{"compound": "BaMgCu2Si2 (barium magnesium copper silicide)", "space_group": "P-3m1, No. 164", "system": "Zn_Cu, 5.56% Zn", "method": "r2SCAN", "density of states within about 0.4 eV of the Fermi energy [states/eV per atom]": 0.426}
{"compound": "Ti2Si", "space_group": "P31m", "system": "neutral H interstitial, 27-atom cell", "method": "r2SCAN", "density of states within about 0.4 eV of the Fermi energy [states/eV per atom]": 0.561}
{"compound": "Y3ZnN", "space_group": "Cmcm", "system": "(100) surface, 7.0 Å film", "method": "BEEF-vdW", "density of states within about 0.4 eV of the Fermi energy [states/eV per atom]": 0.756}
{"compound": "SrNiSn3", "space_group": "I4mm", "method": "vdW-DF3-opt2", "density of states within about 0.4 eV of the Fermi energy [states/eV per atom]": 0.363}